## isolated neutral Au–Tl atom pair, lowest state found, E(AB) − E(A) − E(B)
scalar-relativistic LDA results
remark: not checked against measurements
interaction energy at a separation of 1 Å: 386.7 eV
interaction energy at a separation of 1.1 Å: 248.1 eV

## gaseous CH3OO⁺, triplet, cation of: methylperoxyl radical
ωB97M-V//ωB97X-D3(BJ) results
remark: the singlet is spin-contaminated, so the true gap may differ much; the ion is at best metastable
singlet energy relative to the triplet (without ZPE): 0.24 eV

## Si (space group Fd-3m), interstitial Cu at the Lomer edge dislocation, Burgers vector 1/2⟨110⟩, line along ⟨110⟩, glide plane (001), core structure: 5/7 ring, one defect per 15.4 Å of line
HSE06 on r2SCAN geometries results
remark: the same calculation in r2SCAN missed its lab check; the crystal between the cell's cores is strongly sheared
defect–dislocation binding energy for q = +1, positive for attraction: 0.22 eV
defect–dislocation binding energy for q = 0, positive for attraction: 0.54 eV
defect–dislocation binding energy for q = -1, positive for attraction: 0.88 eV

## baddeleyite (zirconia), Hg dopant on a Zr site, spin state with total moment 1 μB for defect charge +1 and 0 μB for defect charge 0, metastable form of the defect at charge +1
DD-r2SCAN results
trap level E_t − E_v (1+/0): 1.28 eV
trap depth E_c − E_t (1+/0): 4.73 eV

## clean Pt(111) surface, tricarbonyl(trimethylenemethane)ruthenium adsorbed on a full inhibitor layer of aniline (bound by aniline → aniline*; 1.8 per nm²), 1.67 nm² surface unit cell
optB88-vdW//r2SCAN+rVV10 results
remark: not checked against measurements; it binds more strongly between the inhibitors
molecular adsorption energy (negative if bound): -0.79 eV

## zinc-blende Ge0.5Si0.5 (space group F-43m, #216), Fe dopant on a Ge site, ordered configuration, -1 charge state, spin moment 1 μ_B
HSE06 results
remark: rough, as its electronic state depends on the k-points
shortest Fe–Si interatomic distance: 2.32 Å
k_stretch(Fe–Si) for the nearest Si: 6.8 eV/Å²
d(Fe–Si) for the 2nd–4th nearest Si atoms: 2.33 Å
Fe–Si stretching force constant for the 2nd to 4th nearest Si atoms: 5.6 eV/Å²

## RhSn4 (space group I41/acd, #142), at the r2SCAN equilibrium geometry
r2SCAN + SOC results
(ρ₀λ)_a, constant mean free path: 22.1 ×10⁻¹⁶ Ω m²
ρλ along the c axis at constant λ: 27.9 ×10⁻¹⁶ Ω m²
ρλ (constant λ, from direction-averaged σ): 23.7 ×10⁻¹⁶ Ω m²

## HfZrO4 (space group Pc), Al on Hf's site next to Al on Hf's site, polar orthorhombic phase, Hf and Zr in alternate (001) planes, charge -2, atom: Al with 6 O at 1.89 to 2.17 Å, part of the defect
r2SCAN ΔSCF results
remark: such values missed their lab check, which had only other elements
Al 2p BE shift referenced to the aluminum-on-hafnium defect with charge -1: -0.29 eV
Al 2p initial-state CLS vs. Al_Hf (q = -1): -0.31 eV
final-state contribution to the Al 2p core-level shift relative to Al on the Hf site in charge state -1: 0.02 eV

## single copper adatom at an A-type step, with its square microfacet, on Co(0001)
transition-state theory on r2SCAN+rVV10 with RPBE's prefactor results
remark: this method missed its lab check on barriers; only a scale, as the barrier is under 3 kT
terrace diffusion hop rate per path at 25 °C: 8.3e+10 s⁻¹
terrace diffusion hop rate per path at 100 °C: 1.5e+11 s⁻¹
terrace diffusion hop rate per path at 250 °C: 3e+11 s⁻¹
terrace diffusion hop rate per path at 400 °C: 4.3e+11 s⁻¹

## hydroxyl-terminated monoclinic HfO2(001) with 7.6 bridging OH/nm², loaded with 0.9 HCl/nm², surface unit cell of 1.05 nm²
r2SCAN+rVV10 results
mean Bader charge per added chlorine atom bonded to 1 Hf: -0.74 e
mean Cl-Hf bond length for added Cl bonded to 1 Hf: 2.614 Å

## cubic yttrium oxide, Si dopant on an Y site, lowest-energy configuration for each charge state
HSE06 results
remark: not checked against measurements
lowest principal elastic dipole moment at charge +1 and E_F = E_v (positive sign: defect expands the lattice): -13.1 eV
middle eigenvalue of the elastic dipole tensor, charge state +1, E_F at the valence band maximum (positive for lattice expansion): -12.2 eV
most positive principal value of the elastic dipole tensor for charge state +1, Fermi level pinned at the VBM (positive for an expansive defect): -7.8 eV

## rutile germanium dioxide (space group P42/mnm, #136), defect pair of H at an interstitial site and a Ge vacancy, charge -2, spin 1/2, about Cs symmetry, nucleus: Ge with 6 O at 1.76 to 1.97 Å, 1.91 Å from the atom with the most spin
r2SCAN on HSE06 geometries results
C_Q(⁷³Ge): 27.4 MHz
Voronoi atomic spin population ρ: -0.009 electrons

## m-HfO2 (space group P21/c) with substitutional Y at 6.25% of cation sites and F at 3.12% of anion sites, zero pressure, one Hf30Y2O62F2 SQS
r2SCAN+rVV10 results
effective coordination number around Y: 6.9
mean bond length at Y sites: 2.239 Å
effective coordination number around Hf: 6.7
mean bond length at Hf sites: 2.127 Å
effective coordination number around O: 3.4
mean bond length at O sites: 2.132 Å

## NbAs (space group I41md), free-standing 1.18 nm thick (001) film, 8 atomic layers, unlike faces with the top one Nb-terminated
PBEsol on rescaled r2SCAN geometries results
electronic density of states at the Fermi energy, N(E_F): 0.630 states/(eV atom)

## hexagonal lanthanum oxide, O vacancy, charge -2, spin 1, on the O site with 4 La at a mean 2.39 Å, about C3v symmetry, nucleus: La with 6 O at 2.37 to 2.85 Å, 3.75 Å from the atom with the most spin, mean of 3 alike
PBEsol on HSE06 geometries results
remark: hardly checked against measurements for such a metal; the orbital term is left out, and may be large; the isotropic part lacks core polarization
isotropic part of the ¹³⁹La hyperfine tensor: 38.8 MHz
lanthanum-139 axial hyperfine parameter b (with A∥ = a + 2b): -6.09 MHz

## gas-phase reaction MoCl5 + Si(OCH3)(OSiH3)3 → Mo(CH3O)Cl4 + SiCl(OSiH3)3, second reactant: a molecular model of a methoxy group; surface modeled: silica
transition-state theory with Eckart tunneling on PW6B95-D3(BJ)//ωB97X-D3(BJ) results
remark: not checked against measurements
base-10 logarithm of the limiting high-pressure rate constant k_∞ in cm³ molecule⁻¹ s⁻¹ at 100 °C: -22.3
base-10 logarithm of the limiting high-pressure rate constant k_∞ in cm³ molecule⁻¹ s⁻¹ at 200 °C: -21.3
base-10 logarithm of the limiting high-pressure rate constant k_∞ in cm³ molecule⁻¹ s⁻¹ at 300 °C: -20.6
base-10 logarithm of the limiting high-pressure rate constant k_∞ in cm³ molecule⁻¹ s⁻¹ at 400 °C: -20.1

## amorphous In-Ga-Zn oxide (In:Ga:Zn = 1:1:4), O atom (of those within 4 Å) whose 1s level changes most at an O vacancy (charge +2)
r²SCAN results
remark: such values missed their lab check; a learned potential made the glass; some sites include a lasting rearrangement of the glass
¹⁷O C_Q magnitude (mean of 16 sites): 3.26 MHz
smallest absolute ¹⁷O NQCC (C_Q) of 16 oxygen sites: 0.97 MHz
maximum absolute nuclear quadrupole coupling constant C_Q of oxygen-17 among 16 sites: 5.76 MHz
standard deviation (1σ) of the magnitude of the ¹⁷O quadrupolar coupling constant C_Q over 16 sites: 1.67 MHz
size of the quadrupole coupling C_Q of ¹⁷O (mean over the 4 sites where it's bonded to 1 In, 1 Ga and 1 Zn): 5.05 MHz
size of the quadrupole coupling C_Q of ¹⁷O (mean over the 3 sites where it's bonded to 4 Zn): 1.26 MHz

## Cu2O(100) with 5.6 bridging OH per nm² (a model of copper's native oxide), full inhibitor layer of trimethoxy(propyl)silane (bound by Si(nPr)(OMe)3 + H* → SiC5H13O2* + CH4O), 1.43 nm² cell, 2.1 molecules per nm²
r2SCAN+rVV10 results
remark: this layer may not form
maximum pinhole diameter after loss of the most weakly bound molecule: 4.2 Å
van der Waals footprint of the molecules as a fraction of the surface area: 0.90
maximum gap diameter, d_max: 1.8 Å
mean top-atom height of the adsorbed molecules above the surface: 4.8 Å

## Pt_5/ZnO(10-10) (wurtzite, bare surface), lowest-energy geometry found, no chemical reaction with the support
PBEsol results
remark: the same calculation in r2SCAN+rVV10 missed its lab check; rests on an intact structure that is metastable against reacting with the surface
energy cost of splitting off one atom as an isolated adatom: 2.26 eV
splitting energy into 3-atom + 2-atom adsorbed clusters: 2.82 eV

## cubic diamond (carbon), monovacancy, spin state with total moment 2 μB for defect charge 0 and 3 μB for defect charge -1, metastable form of the defect at charge 0
DD-r2SCAN results
mass-weighted atomic displacement between the relaxed 0 and -1 charge states: 0.39 amu^½ Å
maximum atomic displacement between charge states 0 and -1: 0.05 Å

## the gas-phase reaction ZnMe(Me-amd) → Zn(Me-amd) + Me, Me-amd: N,N'-dimethylacetamidinato
ωB97M-V//PBE0-D3(BJ) results
remark: this method missed its lab check
bond dissociation enthalpy at 298 K: 311.8 kJ/mol
Gibbs energy change on reaction at 298 K and 1 bar: 269 kJ/mol
Gibbs energy change on reaction at 500 K and 1 bar: 238 kJ/mol
Gibbs energy change on reaction at 700 K and 1 bar: 206 kJ/mol

## hydrogen-covered germanium (110) surface, reaction SiHCl3(g) + H* → SiHCl2* + HCl(g) (exchange with a surface group; the two bonds swap partners) at a surface Ge atom, surface cell area 1.36 nm²
r2SCAN+rVV10 results
remark: not checked against measurements
adsorption energy before reaction (negative if bound): -0.27 eV
energy of the separated products relative to the separated reactants: 0.64 eV
ΔE_rxn from the separated reactants to the adsorbed products, prior to desorption: 0.42 eV
energy of desorption of the gaseous product: 0.22 eV

## HF adsorbate on non-crystalline Al2O3 with an areal density of 7.2 OH groups per nm², coverage 0.90 per nm², reacted: split into F (on Al) and H (on O), 1 F-H bond opened
ωB97M-V//r2SCAN+rVV10 results
remark: not checked against measurements; one small patch, and a learned potential made the glass; the surface is metastable, as it has a lower form; other products may be lower
ΔE_ads, reactive, from the gas phase (exothermic < 0): -1.04 eV

## F-doped InGaZnO4 (R3m, 2.78% of O sites substituted, 1.4×10²¹ cm⁻³), crystal with Ga and Zn in separate layers, periodic array of neutral dopants, site beside 1 Ga and 3 Zn, at the undoped r2SCAN lattice, site symmetry m, no spin-orbit coupling
r²SCAN results
remark: not checked against measurements; another form is close in energy, and other methods may prefer it
shift of the valence band maximum on doping, referenced to the host atomic cores: -0.109 eV
Bloch spectral weight of the VB edge: 85 %
F-projected weight of the valence-band edge: 0.4 %
CBM energy of the doped crystal relative to the pristine CBM, after alignment at the host cores: -0.083 eV
spectral weight retained by the conduction band edge: 99 %
F character at the bottom of the conduction band: 0.4 %